Computed values

formula  space group  case  functional  result
Cd2HgSTe2  P3m1  -  r²SCAN  a-axis lattice constant 4.486 Å; c-axis lattice parameter 11.00 Å
skippenite (Bi2Se2Te)  R-3m  free-standing 2D crystal, 2-layer slab  PBE+D3(BJ)  IP 5.48 eV